Calculated properties

Si₂V in P6₂22, 0.2 at.% excess V by PBEsol + dilute-defect thermodynamics (remark: the same calculation in r2SCAN missed its lab check on diffusion in compounds; a lower path may exist) -> effective activation energy at 300 °C of diffusion by the V vacancy, formation plus migration (in the basal plane) 8.34 eV, effective activation energy at 300 °C of diffusion by the Si antisite-vacancy pair, formation plus migration (in the basal plane) 13.19 eV, effective activation energy at 300 °C of diffusion by the V interstitial, formation plus migration (in the basal plane) 5.51 eV